Relaxed structures from a DFT study of the reaction N-W(NtBu)2(NMe2)* + N2H4 → N-W(NtBu)2(NHNH2)* + HNMe2 (co-reactant's ligand exchange; following N-H* + W(NtBu)2(NMe2)2 → N-W(NtBu)2(NMe2)* + HNMe2; the grafted W is bonded to one NH of the surface) on β-Si3N4(0001) with 6.0 NH2 and 6.0 NH per nm²

They can include metastable forms, forms that only their symmetry keeps from distorting, and reference structures, such as a clean host or a free molecule. Many lattices were held, and may come from another functional. Learned potentials proposed many of the starting structures, and made any amorphous part.

A slab (10 C, 72 H, 74 N, 45 Si and 1 W atoms), relaxed in r2SCAN+rVV10 with the first 60 atoms held:
202
Lattice="13.1581 0 0 -6.5791 11.3953 0 0 0 27.5" pbc="T T F"
H 10.907 0.976 6
H 6.859 1.361 6
H 1.971 1.461 6
H 4.328 4.775 6
H 0.28 5.159 6
H 8.55 5.26 6
H -2.251 8.573 6
H 6.859 8.958 6
H 1.971 9.058 6
H 4.546 1.866 6.36
H -0.657 2.727 6.36
H 9.269 3.005 6.359
H -2.033 5.664 6.36
H 5.922 6.525 6.36
H 2.689 6.803 6.359
H 4.546 9.463 6.36
H -0.657 10.323 6.36
H -3.89 10.602 6.359
N 8.772 0 7.197
Si 10.487 0.212 7.197
Si 7.731 1.379 7.197
Si 1.52 2.207 7.197
N -0.203 2.392 7.197
N 4.609 2.426 7.197
N 8.752 2.779 7.197
N 2.193 3.798 7.197
Si 3.908 4.011 7.197
Si 1.152 5.177 7.197
Si 8.099 6.006 7.197
N -1.97 6.225 7.197
N 6.376 6.191 7.197
N 2.173 6.577 7.197
N -4.386 7.597 7.197
Si -2.672 7.809 7.197
Si 7.731 8.975 7.197
Si 1.52 9.804 7.197
N -0.203 9.989 7.197
N 4.609 10.023 7.197
N -4.406 10.375 7.197
N 4.386 0 8.649
N 10.985 1.02 8.649
N 1.97 1.372 8.649
N 6.783 1.406 8.649
Si 5.059 1.591 8.649
Si -1.152 2.42 8.649
Si 9.251 3.586 8.649
N -2.193 3.799 8.649
N 4.406 4.818 8.649
N 0.203 5.205 8.649
N 8.549 5.171 8.649
Si -1.52 5.389 8.649
Si 5.427 6.218 8.649
Si 2.672 7.384 8.649
N 4.386 7.597 8.649
N -2.173 8.617 8.649
N 1.97 8.969 8.649
N 6.782 9.003 8.649
Si 5.059 9.188 8.649
Si -1.152 10.017 8.649
Si -3.908 11.183 8.649
N 8.774 0.003 10.129
Si 10.497 0.202 10.114
Si 7.739 1.389 10.098
Si 1.504 2.207 10.103
N -0.221 2.388 10.098
N 4.616 2.41 10.096
N 8.759 2.792 10.088
N 2.193 3.797 10.131
Si 3.914 3.997 10.102
Si 1.161 5.188 10.101
Si 8.084 6.008 10.097
N -1.96 6.211 10.095
N 6.36 6.188 10.092
N 2.183 6.588 10.094
N -4.386 7.596 10.126
Si -2.666 7.796 10.099
Si 7.739 8.987 10.098
Si 1.511 9.807 10.1
N -0.217 9.992 10.093
N 4.619 10.011 10.096
N -4.397 10.39 10.095
Si 9.251 3.605 11.54
N 8.534 5.175 11.549
N 1.955 8.972 11.548
N 6.797 9.014 11.547
Si -1.163 10.002 11.549
N 10.995 0.994 11.581
N 1.949 1.377 11.56
N 6.793 1.422 11.554
Si 5.074 1.586 11.558
Si -1.165 2.4 11.563
N -2.19 3.798 11.646
N 4.417 4.795 11.558
N 0.219 5.216 11.556
Si -1.5 5.384 11.554
Si 5.416 6.206 11.553
Si 2.668 7.401 11.555
N 4.387 7.594 11.642
N -2.171 8.6 11.552
Si 5.076 9.183 11.557
Si -3.914 11.198 11.557
N -2.193 11.393 11.654
N 4.557 2.442 12.95
N 8.769 2.711 12.91
N 6.426 6.222 12.931
N -2.011 6.251 12.937
N 2.171 6.53 12.938
N -0.149 9.993 12.926
N 4.575 10.039 12.941
N -4.411 10.325 12.939
Si 7.742 1.347 13.002
Si 1.533 2.211 13.022
N -0.163 2.429 12.952
Si 3.9 4.026 13.022
Si 1.149 5.165 13.018
Si 8.12 6.017 13.006
Si -2.678 7.823 13.014
Si 7.72 8.961 13.009
Si 1.551 9.795 13.019
Si 10.489 0.211 13.066
N 2.195 3.798 13.182
N -4.38 7.602 13.17
N 2.196 11.384 13.158
H 4.074 1.813 13.596
H 9.555 2.645 13.555
H -0.478 3.142 13.614
H -2.428 5.619 13.622
H 2.917 6.505 13.633
H 6.092 6.916 13.604
H -3.662 10.291 13.631
H 4.216 9.404 13.654
H -0.573 10.533 13.673
N 2.101 1.375 14.429
H 11.888 1.377 14.431
N 4.347 4.933 14.422
N 0.148 5.086 14.428
N 8.664 5.156 14.404
N -2.225 8.71 14.435
N 6.728 8.854 14.411
N 2.11 9.004 14.435
N 10.937 1.009 14.524
N 6.867 1.446 14.496
H 5.979 1.934 14.481
H 8.277 4.224 14.479
H 5.327 5.154 14.536
H 1.761 0.432 14.564
H -0.514 5.838 14.57
H -1.233 8.789 14.617
H 1.789 8.074 14.658
H 6.1 9.612 14.654
H 6.851 0.626 15.088
H 7.229 8.528 15.226
H 2.177 9.606 15.25
H 2.015 1.915 15.282
H 3.937 4.607 15.288
H 0.655 4.879 15.28
H 8.564 5.647 15.284
H -2.712 8.4 15.268
H 8.47 2.22 15.404
H 9.781 3.23 15.535
N 9.215 2.547 16.036
W 10.539 0.683 16.508
H 5.244 8.392 16.475
H 0.202 9.851 16.568
H 0.348 0.21 16.765
N 5.14 10.487 16.788
H -0.982 4.222 16.9
H 3.646 9.022 16.89
H 7.16 9.854 16.852
H 7.569 3.154 16.993
N 8.572 3.264 17.12
C 4.71 9.136 17.086
N 2.436 11.297 17.055
C 6.521 10.683 17.186
H 1.423 8.803 17.308
H 6.55 0.917 17.379
C 0.725 9.621 17.502
N 11.396 1.792 17.592
H 0.772 2.558 17.674
H -2.502 4.393 17.792
C -1.437 4.171 17.893
H 8.803 2.742 17.96
C 1.463 10.861 18.031
H 4.901 8.889 18.145
H -0.012 9.274 18.233
C 6.998 0.556 18.309
H 6.61 10.743 18.284
C -1.225 2.771 18.49
H -0.978 4.934 18.531
C 0.283 2.526 18.652
H 7.451 1.403 18.83
H 6.2 0.161 18.945
H 0.472 1.548 19.1
H 2.885 9.701 19.194
H 0.728 3.297 19.289
C 2.17 10.512 19.348
H 2.719 11.384 19.715
H 10.179 2.865 19.77
C 11.252 2.669 19.859
H 1.447 10.203 20.11
H 11.385 1.667 20.273
H -1.486 3.398 20.559

A slab (10 C, 72 H, 74 N, 45 Si and 1 W atoms), relaxed in r2SCAN+rVV10 with the first 60 atoms held:
202
Lattice="13.1581 0 0 -6.5791 11.3953 0 0 0 27.5" pbc="T T F"
H 10.907 0.976 6
H 6.859 1.361 6
H 1.971 1.461 6
H 4.328 4.775 6
H 0.28 5.159 6
H 8.55 5.26 6
H -2.251 8.573 6
H 6.859 8.958 6
H 1.971 9.058 6
H 4.546 1.866 6.36
H -0.657 2.727 6.36
H 9.269 3.005 6.359
H -2.033 5.664 6.36
H 5.922 6.525 6.36
H 2.689 6.803 6.359
H 4.546 9.463 6.36
H -0.657 10.323 6.36
H -3.89 10.602 6.359
N 8.772 0 7.197
Si 10.487 0.212 7.197
Si 7.731 1.379 7.197
Si 1.52 2.207 7.197
N -0.203 2.392 7.197
N 4.609 2.426 7.197
N 8.752 2.779 7.197
N 2.193 3.798 7.197
Si 3.908 4.011 7.197
Si 1.152 5.177 7.197
Si 8.099 6.006 7.197
N -1.97 6.225 7.197
N 6.376 6.191 7.197
N 2.173 6.577 7.197
N -4.386 7.597 7.197
Si -2.672 7.809 7.197
Si 7.731 8.975 7.197
Si 1.52 9.804 7.197
N -0.203 9.989 7.197
N 4.609 10.023 7.197
N -4.406 10.375 7.197
N 4.386 0 8.649
N 10.985 1.02 8.649
N 1.97 1.372 8.649
N 6.783 1.406 8.649
Si 5.059 1.591 8.649
Si -1.152 2.42 8.649
Si 9.251 3.586 8.649
N -2.193 3.799 8.649
N 4.406 4.818 8.649
N 0.203 5.205 8.649
N 8.549 5.171 8.649
Si -1.52 5.389 8.649
Si 5.427 6.218 8.649
Si 2.672 7.384 8.649
N 4.386 7.597 8.649
N -2.173 8.617 8.649
N 1.97 8.969 8.649
N 6.782 9.003 8.649
Si 5.059 9.188 8.649
Si -1.152 10.017 8.649
Si -3.908 11.183 8.649
N 8.776 0 10.127
Si 10.497 0.201 10.108
Si 7.74 1.388 10.097
Si 1.503 2.206 10.102
N -0.223 2.391 10.099
N 4.615 2.413 10.093
N 8.765 2.789 10.094
N 2.191 3.796 10.129
Si 3.912 3.997 10.1
Si 1.16 5.188 10.1
Si 8.086 6.006 10.1
N -1.961 6.212 10.095
N 6.361 6.187 10.093
N 2.181 6.588 10.093
N -4.385 7.596 10.13
Si -2.664 7.798 10.102
Si 7.74 8.987 10.099
Si 1.506 9.805 10.101
N -0.219 9.99 10.094
N 4.62 10.01 10.094
N -4.399 10.391 10.094
N 6.796 1.422 11.547
Si 5.077 9.173 11.548
N 4.384 0.003 11.646
N 11 0.993 11.577
N 1.939 1.376 11.558
Si 5.076 1.59 11.556
Si -1.163 2.406 11.564
Si 9.252 3.602 11.552
N -2.189 3.8 11.649
N 4.409 4.798 11.554
N 0.218 5.221 11.556
N 8.533 5.172 11.553
Si -1.501 5.388 11.555
Si 5.415 6.2 11.552
Si 2.668 7.4 11.553
N 4.387 7.589 11.638
N -2.167 8.599 11.557
N 1.948 8.968 11.553
N 6.796 9.011 11.551
Si -1.166 10.008 11.556
Si -3.915 11.202 11.555
N 4.564 2.453 12.938
N 8.764 2.716 12.93
N 6.42 6.212 12.934
N -2.014 6.251 12.94
N 2.177 6.535 12.941
N -0.165 10.015 12.939
N 4.556 10.021 12.931
N -4.401 10.31 12.93
Si 10.468 0.192 13.031
Si 7.728 1.357 13.004
Si 1.539 2.217 13.024
N -0.167 2.435 12.961
Si 3.899 4.024 13.019
Si 1.151 5.173 13.015
Si 8.114 6.002 13.015
Si -2.68 7.824 13.02
Si 7.727 8.95 13.011
Si 1.529 9.8 13.016
N 2.189 11.387 13.148
N 2.192 3.806 13.176
N 8.774 7.588 13.179
H 4.146 1.817 13.621
H -0.465 3.176 13.602
H -2.438 5.615 13.617
H 2.932 6.491 13.627
H 6.078 6.887 13.618
H 4.144 9.38 13.609
H -3.638 10.258 13.606
H -0.49 10.706 13.619
H 9.478 2.734 13.654
H 11.914 1.398 14.326
N 6.749 1.286 14.416
N 2.107 1.354 14.392
N 4.335 4.927 14.428
N 0.145 5.106 14.422
N 8.672 5.169 14.422
N -2.252 8.728 14.431
N 6.731 8.88 14.421
N 2.09 9.004 14.444
H 1.78 0.399 14.46
N 11.01 0.94 14.506
H -0.513 5.866 14.541
H 6.092 2.041 14.567
H 8.326 4.234 14.592
H 5.318 5.123 14.561
H 1.76 8.063 14.615
H -1.275 8.953 14.566
H 6.088 9.644 14.586
H 7.328 1.114 15.233
H 2.098 1.804 15.3
H 3.911 4.585 15.282
H 0.661 4.934 15.276
H 8.664 5.723 15.269
H -2.68 8.403 15.29
H 7.22 8.611 15.264
H 1.991 9.592 15.267
H 4.191 9.256 15.939
H -2.066 4.53 16.126
H -4.157 10.855 16.182
H -0.203 10.957 16.316
W 10.638 0.744 16.433
H -5.695 10.519 16.626
N 8.924 0.407 16.794
H 0.704 1.192 17.049
H 6.718 2.056 16.966
H 0.205 3.699 17.014
H 5.429 8.597 17.013
C 4.594 9.309 16.954
N -4.801 10.868 16.968
H 9.633 4.237 17.086
C -2.461 4.483 17.144
H 0.679 9.714 17.228
N 1.62 0.858 17.349
N 11.276 2.153 17.272
C 0.216 10.704 17.293
N 5.043 10.654 17.29
H -2.35 5.464 17.618
H 3.807 8.967 17.646
C 7.831 0.346 17.747
C 7.173 1.723 17.901
C -1.724 3.41 17.953
C -0.228 3.739 18.017
H -0.607 10.65 18.012
H 7.922 2.462 18.198
H 1.606 0.878 18.363
H -0.07 4.737 18.435
H 0.3 3.018 18.647
C 5.592 10.689 18.639
H 6.391 1.689 18.664
H 6.468 10.031 18.717
H 12.468 0.308 18.9
H 2.303 10.333 19.021
C 1.824 11.312 19.107
H 9.788 3.111 19.336
H 9.151 0.639 19.447
C 10.86 3.323 19.37
H 4.846 10.347 19.374
H 11.35 2.525 19.934
H -2.148 4.266 19.904
H 1.03 11.247 19.858

A slab (10 C, 72 H, 74 N, 45 Si and 1 W atoms), relaxed in r2SCAN+rVV10 with the first 60 atoms held:
202
Lattice="13.1581 0 0 -6.5791 11.3953 0 0 0 27.5" pbc="T T F"
H 10.907 0.976 6
H 6.859 1.361 6
H 1.971 1.461 6
H 4.328 4.775 6
H 0.28 5.159 6
H 8.55 5.26 6
H -2.251 8.573 6
H 6.859 8.958 6
H 1.971 9.058 6
H 4.546 1.866 6.36
H -0.657 2.727 6.36
H 9.268 3.005 6.359
H -2.033 5.664 6.36
H 5.922 6.525 6.36
H 2.69 6.803 6.359
H 4.546 9.463 6.36
H -0.657 10.323 6.36
H -3.89 10.602 6.359
N 8.772 0 7.197
Si 10.487 0.212 7.197
Si 7.731 1.378 7.197
Si 1.52 2.207 7.197
N -0.203 2.392 7.197
N 4.609 2.426 7.197
N 8.752 2.779 7.197
N 2.193 3.798 7.197
Si 3.908 4.011 7.197
Si 1.152 5.177 7.197
Si 8.099 6.006 7.197
N -1.97 6.225 7.197
N 6.376 6.19 7.197
N 2.173 6.577 7.197
N -4.386 7.597 7.197
Si -2.672 7.809 7.197
Si 7.731 8.975 7.197
Si 1.52 9.804 7.197
N -0.203 9.989 7.197
N 4.609 10.023 7.197
N -4.406 10.375 7.197
N 4.386 0 8.649
N 10.985 1.02 8.649
N 1.97 1.372 8.649
N 6.782 1.406 8.649
Si 5.059 1.591 8.649
Si -1.152 2.42 8.649
Si 9.251 3.586 8.649
N -2.193 3.798 8.649
N 4.406 4.818 8.649
N 0.203 5.205 8.649
N 8.549 5.171 8.649
Si -1.52 5.39 8.649
Si 5.427 6.218 8.649
Si 2.672 7.384 8.649
N 4.386 7.597 8.649
N -2.173 8.617 8.649
N 1.97 8.969 8.649
N 6.782 9.003 8.649
Si 5.059 9.188 8.649
Si -1.152 10.017 8.649
Si -3.908 11.183 8.649
N 8.775 0 10.127
Si 10.496 0.2 10.103
Si 7.739 1.388 10.098
Si 1.505 2.207 10.104
N -0.221 2.392 10.098
N 4.614 2.412 10.095
N 8.762 2.79 10.094
N 2.191 3.797 10.13
Si 3.912 3.998 10.102
Si 1.158 5.188 10.102
Si 8.085 6.006 10.1
N -1.963 6.212 10.093
N 6.361 6.188 10.093
N 2.182 6.587 10.091
N -4.386 7.597 10.131
Si -2.665 7.798 10.101
Si 7.74 8.988 10.1
Si 1.506 9.805 10.101
N -0.22 9.991 10.095
N 4.619 10.01 10.094
N -4.399 10.392 10.096
N 6.794 1.419 11.549
Si 2.67 7.398 11.55
N 1.949 8.966 11.55
N 4.383 0.002 11.649
N 11 0.996 11.565
N 1.94 1.377 11.564
Si 5.075 1.589 11.558
Si -1.164 2.41 11.56
Si 9.247 3.6 11.554
N -2.194 3.799 11.648
N 4.413 4.798 11.556
N 0.215 5.221 11.557
N 8.529 5.172 11.554
Si -1.505 5.387 11.553
Si 5.416 6.201 11.552
N 4.388 7.592 11.638
N -2.169 8.6 11.556
N 6.796 9.015 11.551
Si 5.076 9.177 11.551
Si -1.166 10.007 11.557
Si -3.915 11.202 11.56
N 4.568 2.452 12.942
N 8.758 2.715 12.932
N -2.03 6.246 12.933
N 6.421 6.218 12.934
N 2.184 6.529 12.934
N -0.163 10.007 12.94
N 4.559 10.029 12.934
N -4.409 10.324 12.941
Si 10.462 0.199 13.014
Si 7.726 1.352 13.007
Si 1.536 2.218 13.028
N -0.168 2.447 12.959
Si 3.9 4.026 13.023
Si 1.149 5.172 13.02
Si 8.114 6.007 13.014
Si -2.684 7.824 13.017
Si 7.724 8.959 13.011
Si 1.531 9.792 13.014
N 2.187 11.38 13.141
N 2.194 3.805 13.172
N 8.771 7.595 13.178
H 4.162 1.82 13.633
H 9.486 2.708 13.644
H -0.452 3.197 13.598
H -2.469 5.612 13.604
H 2.947 6.485 13.608
H 6.08 6.897 13.616
H 4.164 9.392 13.626
H -3.656 10.282 13.629
H -0.489 10.695 13.623
H 11.864 1.497 14.269
N 6.756 1.273 14.429
N 2.091 1.39 14.438
N 4.351 4.919 14.435
N 0.15 5.134 14.431
N 8.676 5.172 14.421
H -0.559 5.86 14.434
N -2.241 8.719 14.429
N 6.731 8.875 14.424
N 2.087 8.992 14.446
N 10.973 1.014 14.453
H 5.343 5.102 14.526
H 1.766 0.444 14.586
H 6.11 2.032 14.602
H 8.35 4.227 14.575
H 1.697 8.076 14.634
H -1.26 8.932 14.552
H 6.109 9.65 14.622
H 7.332 1.069 15.24
H 7.265 8.625 15.247
H 2.036 1.942 15.285
H 3.973 4.533 15.3
H 0.725 5.234 15.268
H 8.656 5.714 15.275
H -2.652 8.371 15.286
H 2.022 9.606 15.254
H 3.077 6.391 15.819
H -2.051 4.447 16.191
W 10.724 0.621 16.361
H -0.143 10.872 16.392
N 2.46 6.169 16.599
H 5.429 8.421 16.629
H 3.779 9.044 16.669
N 9.056 0.129 16.774
H 0.236 3.58 16.794
N 5.261 10.505 16.943
H 7.305 9.983 17.042
H 6.967 1.894 17.126
C 4.767 9.149 17.118
N 11.319 2.021 17.24
C -2.351 4.373 17.239
H 2.434 6.978 17.216
H 0.692 9.529 17.196
H 0.37 0.296 17.347
H 9.734 4.166 17.278
N 3.032 5.024 17.251
C 0.306 10.544 17.334
C 6.589 10.675 17.508
H 2.283 4.539 17.731
H -2.158 5.333 17.731
C 8.011 0.093 17.779
C -0.068 3.534 17.843
C -1.573 3.248 17.933
H 3.725 5.292 17.946
C 7.456 1.5 18.02
H -0.479 10.509 18.095
H 4.706 8.89 18.188
H 8.271 2.176 18.29
H 0.499 2.744 18.347
H 0.16 4.494 18.32
H 6.585 10.471 18.591
H 6.723 1.487 18.832
H 2.46 9.96 18.926
C 2.045 10.96 19.084
H 9.434 0.223 19.411
C 11.159 3.127 19.398
H 10.086 2.935 19.469
H 11.688 2.301 19.881
H -1.776 4.05 19.942
H 1.291 10.903 19.876

A slab (8 C, 65 H, 73 N, 45 Si and 1 W atoms), relaxed in r2SCAN+rVV10 with the first 60 atoms held:
192
Lattice="13.1581 0 0 -6.5791 11.3953 0 0 0 27.5" pbc="T T F"
H 10.907 0.976 6
H 6.859 1.361 6
H 1.971 1.461 6
H 4.328 4.775 6
H 0.28 5.159 6
H 8.55 5.26 6
H -2.251 8.573 6
H 6.859 8.958 6
H 1.971 9.058 6
H 4.546 1.866 6.36
H -0.657 2.727 6.36
H 9.269 3.005 6.359
H -2.033 5.664 6.36
H 5.922 6.525 6.36
H 2.689 6.803 6.359
H 4.546 9.463 6.36
H -0.657 10.323 6.36
H -3.89 10.602 6.359
N 8.772 0 7.197
Si 10.487 0.212 7.197
Si 7.731 1.379 7.197
Si 1.52 2.207 7.197
N -0.203 2.392 7.197
N 4.609 2.426 7.197
N 8.752 2.779 7.197
N 2.193 3.798 7.197
Si 3.908 4.011 7.197
Si 1.152 5.177 7.197
Si 8.099 6.006 7.197
N -1.97 6.225 7.197
N 6.376 6.191 7.197
N 2.173 6.577 7.197
N -4.386 7.597 7.197
Si -2.672 7.809 7.197
Si 7.731 8.975 7.197
Si 1.52 9.804 7.197
N -0.203 9.989 7.197
N 4.609 10.023 7.197
N -4.406 10.375 7.197
N 4.386 0 8.649
N 10.985 1.02 8.649
N 1.97 1.372 8.649
N 6.783 1.406 8.649
Si 5.059 1.591 8.649
Si -1.152 2.42 8.649
Si 9.251 3.586 8.649
N -2.193 3.799 8.649
N 4.406 4.818 8.649
N 0.203 5.205 8.649
N 8.549 5.171 8.649
Si -1.52 5.389 8.649
Si 5.427 6.218 8.649
Si 2.672 7.384 8.649
N 4.386 7.597 8.649
N -2.173 8.617 8.649
N 1.97 8.969 8.649
N 6.782 9.003 8.649
Si 5.059 9.188 8.649
Si -1.152 10.017 8.649
Si -3.908 11.183 8.649
N 8.775 0 10.125
Si 10.496 0.201 10.106
Si 7.74 1.389 10.099
Si 1.504 2.207 10.103
N -0.221 2.392 10.097
N 4.617 2.414 10.094
N 8.762 2.792 10.096
N 2.192 3.797 10.133
Si 3.914 3.998 10.102
Si 1.16 5.188 10.099
Si 8.085 6.005 10.103
N -1.963 6.211 10.094
N 6.361 6.187 10.095
N 2.183 6.586 10.091
N -4.386 7.596 10.134
Si -2.665 7.797 10.101
Si 7.739 8.987 10.1
Si 1.506 9.806 10.1
N -0.219 9.99 10.093
N 4.62 10.011 10.093
N -4.4 10.391 10.094
N 6.797 1.42 11.55
Si 2.67 7.401 11.548
N 1.947 8.966 11.548
Si 5.074 9.178 11.549
N 4.387 0.005 11.641
N 10.999 0.995 11.569
N 1.943 1.376 11.561
Si 5.08 1.59 11.556
Si -1.165 2.407 11.56
Si 9.246 3.6 11.559
N -2.193 3.799 11.65
N 4.412 4.798 11.558
N 0.217 5.221 11.553
N 8.527 5.173 11.561
Si -1.504 5.387 11.554
Si 5.415 6.203 11.555
N 4.388 7.592 11.637
N -2.17 8.6 11.555
N 6.796 9.015 11.555
Si -1.166 10.007 11.553
Si -3.909 11.203 11.553
N 4.57 2.453 12.941
N 8.757 2.714 12.938
N -2.025 6.25 12.934
N 6.42 6.224 12.94
N 2.184 6.529 12.931
N -0.167 10.011 12.934
N 4.55 10.027 12.928
N -4.389 10.317 12.929
Si 10.466 0.203 13.029
Si 7.726 1.348 13.011
Si 1.538 2.211 13.025
N -0.163 2.447 12.953
Si 3.901 4.023 13.022
Si 1.156 5.172 13.009
Si 8.113 6.005 13.025
Si -2.683 7.826 13.019
Si 7.733 8.962 13.009
Si 1.526 9.794 13.011
N 2.188 11.378 13.144
N 2.194 3.802 13.185
N 8.769 7.595 13.189
H 4.167 1.818 13.632
H 9.489 2.696 13.647
H -0.458 3.196 13.586
H -2.453 5.616 13.611
H 2.925 6.508 13.63
H 6.06 6.875 13.638
H 4.143 9.395 13.616
H -3.632 10.272 13.612
H -0.489 10.701 13.617
H 11.857 1.506 14.294
N 6.753 1.252 14.428
N 2.099 1.37 14.424
N 4.342 4.922 14.436
N 0.142 5.132 14.406
N 8.675 5.171 14.43
N -2.243 8.724 14.427
N 2.059 8.977 14.439
N 6.734 8.999 14.437
H 1.784 0.416 14.543
N 10.976 1.008 14.464
H -0.534 5.881 14.488
H 6.195 9.862 14.455
H 6.11 2.008 14.621
H 8.364 4.221 14.581
H 5.329 5.09 14.577
H 1.665 8.061 14.608
H -1.267 8.956 14.554
H 7.325 1.018 15.236
H 2.011 1.889 15.288
H 3.908 4.576 15.283
H 0.635 4.987 15.278
H 8.648 5.711 15.285
H -2.665 8.398 15.287
H 7.311 8.957 15.273
H 1.981 9.58 15.254
H 4.938 9.107 15.723
H -1.77 4.48 16.066
H 0.448 3.2 16.345
N 4.39 9.74 16.306
W 10.709 0.676 16.404
H 6.289 0.138 16.81
H 7.242 2.547 16.824
H 3.638 9.258 16.789
N 9.001 0.461 16.914
N 5.195 10.571 17.141
N 11.39 2.097 17.172
C -1.852 4.5 17.154
C 0.32 3.256 17.429
H 10.246 4.52 17.42
H -1.382 5.415 17.531
C 7.688 2.33 17.799
C -1.179 3.262 17.761
H 0.812 4.158 17.808
C 0.192 11.38 17.779
C 8.034 0.843 17.928
H 0.8 2.381 17.877
H 8.598 2.928 17.898
H 0.451 10.32 17.865
H 5.343 10.221 18.082
H 6.048 0.226 18.564
H 6.98 2.634 18.578
C 8.646 0.584 19.311
C -1.379 3.245 19.279
H 9.555 1.178 19.436
H 2.331 10.922 19.413
H 10.714 3.267 19.524
H -0.943 2.34 19.711
H -0.901 4.115 19.739
H 7.941 0.842 20.108

A slab (8 C, 65 H, 73 N, 45 Si and 1 W atoms), relaxed in r2SCAN+rVV10 with the first 60 atoms held:
192
Lattice="13.1581 0 0 -6.5791 11.3953 0 0 0 27.5" pbc="T T F"
H 10.907 0.976 6
H 6.859 1.361 6
H 1.971 1.461 6
H 4.328 4.775 6
H 0.28 5.159 6
H 8.55 5.26 6
H -2.251 8.573 6
H 6.859 8.958 6
H 1.971 9.058 6
H 4.546 1.866 6.36
H -0.657 2.727 6.36
H 9.269 3.005 6.359
H -2.033 5.664 6.36
H 5.922 6.525 6.36
H 2.689 6.803 6.359
H 4.546 9.463 6.36
H -0.657 10.323 6.36
H -3.89 10.602 6.359
N 8.772 0 7.197
Si 10.487 0.212 7.197
Si 7.731 1.379 7.197
Si 1.52 2.207 7.197
N -0.203 2.392 7.197
N 4.609 2.426 7.197
N 8.752 2.779 7.197
N 2.193 3.798 7.197
Si 3.908 4.011 7.197
Si 1.152 5.177 7.197
Si 8.099 6.006 7.197
N -1.97 6.225 7.197
N 6.376 6.191 7.197
N 2.173 6.577 7.197
N -4.386 7.597 7.197
Si -2.672 7.809 7.197
Si 7.731 8.975 7.197
Si 1.52 9.804 7.197
N -0.203 9.989 7.197
N 4.609 10.023 7.197
N -4.406 10.375 7.197
N 4.386 0 8.649
N 10.985 1.02 8.649
N 1.97 1.372 8.649
N 6.783 1.406 8.649
Si 5.059 1.591 8.649
Si -1.152 2.42 8.649
Si 9.251 3.586 8.649
N -2.193 3.799 8.649
N 4.406 4.818 8.649
N 0.203 5.205 8.649
N 8.549 5.171 8.649
Si -1.52 5.389 8.649
Si 5.427 6.218 8.649
Si 2.672 7.384 8.649
N 4.386 7.597 8.649
N -2.173 8.617 8.649
N 1.97 8.969 8.649
N 6.782 9.003 8.649
Si 5.059 9.188 8.649
Si -1.152 10.017 8.649
Si -3.908 11.183 8.649
N 8.774 -0.001 10.124
Si 10.495 0.2 10.102
Si 7.74 1.388 10.098
Si 1.505 2.207 10.103
N -0.22 2.392 10.097
N 4.614 2.412 10.094
N 8.762 2.791 10.094
N 2.192 3.797 10.132
Si 3.913 3.998 10.101
Si 1.159 5.188 10.101
Si 8.085 6.006 10.101
N -1.961 6.213 10.094
N 6.36 6.187 10.094
N 2.183 6.587 10.093
N -4.386 7.596 10.13
Si -2.665 7.798 10.102
Si 7.739 8.987 10.1
Si 1.505 9.804 10.101
N -0.22 9.989 10.095
N 4.62 10.01 10.093
N -4.399 10.391 10.095
N 6.793 1.421 11.547
N 4.385 0.001 11.648
N 10.995 1.001 11.561
N 1.942 1.375 11.562
Si 5.075 1.588 11.556
Si -1.165 2.41 11.557
Si 9.248 3.603 11.553
N -2.192 3.802 11.648
N 4.41 4.798 11.557
N 0.217 5.22 11.557
N 8.531 5.174 11.555
Si -1.503 5.39 11.555
Si 5.416 6.202 11.555
Si 2.668 7.399 11.554
N 4.387 7.592 11.642
N -2.171 8.6 11.556
N 1.949 8.967 11.55
N 6.797 9.013 11.553
Si 5.077 9.178 11.55
Si -1.165 10.005 11.557
Si -3.913 11.199 11.558
N 4.566 2.452 12.94
N 8.758 2.718 12.931
N 6.421 6.216 12.938
N -2.018 6.252 12.938
N 2.175 6.532 12.941
N -0.163 10.004 12.941
N 4.557 10.038 12.925
N -4.406 10.322 12.938
Si 10.458 0.205 13.009
Si 7.724 1.357 13.004
Si 1.533 2.21 13.026
N -0.169 2.438 12.955
Si 3.898 4.023 13.021
Si 1.15 5.17 13.016
Si 8.116 6.006 13.018
Si -2.683 7.826 13.021
Si 7.723 8.959 13.016
Si 1.533 9.796 13.014
N 2.183 11.386 13.134
N 2.191 3.801 13.18
N 8.77 7.595 13.182
H 4.169 1.818 13.635
H 9.481 2.715 13.647
H -0.464 3.184 13.591
H -2.441 5.618 13.617
H 2.928 6.494 13.628
H 6.077 6.891 13.621
H 4.155 9.403 13.615
H -3.653 10.281 13.625
H -0.492 10.688 13.625
H 11.865 1.468 14.297
N 6.755 1.281 14.426
N 2.087 1.378 14.435
N 4.337 4.927 14.428
N 0.14 5.101 14.421
N 8.68 5.171 14.425
N -2.245 8.724 14.43
N 6.719 8.912 14.425
N 2.112 9.009 14.439
N 10.963 1.003 14.461
H -0.527 5.854 14.533
H 1.763 0.428 14.566
H 6.118 2.046 14.602
H 8.345 4.229 14.575
H 5.319 5.125 14.561
H 1.771 8.077 14.634
H -1.266 8.936 14.569
H 6.155 9.738 14.592
H 7.334 1.075 15.235
H 2.002 1.913 15.29
H 3.91 4.595 15.283
H 0.646 4.931 15.282
H 8.638 5.713 15.278
H -2.685 8.413 15.286
H 7.217 8.662 15.271
H 2.061 9.614 15.255
H 4.726 8.738 15.893
H -1.875 4.369 16.331
H -0.196 10.927 16.337
W 10.689 0.582 16.363
N 8.999 0.159 16.779
H 0.374 3.362 16.926
N 4.689 9.057 16.861
N 5.147 10.412 16.915
H 6.95 1.958 17.085
H 3.706 9.057 17.126
H 0.618 9.574 17.146
N 11.384 1.904 17.284
C 0.231 10.589 17.285
H 9.899 4.123 17.41
C -2.176 4.275 17.378
H 5.95 10.472 17.525
C 7.932 0.128 17.762
H -1.936 5.205 17.904
C 7.382 1.54 17.998
C -1.46 3.087 18.033
C 0.059 3.292 17.971
H -0.57 10.549 18.029
H 8.188 2.2 18.328
H 0.577 2.446 18.43
H 0.349 4.207 18.496
H 6.603 1.525 18.766
H 2.344 9.984 18.936
C 1.927 10.985 19.08
H 9.306 0.244 19.437
H 10.164 2.788 19.536
C 11.247 2.926 19.487
H 1.149 10.927 19.848
H 11.726 2.054 19.94
H -1.647 3.812 20.072
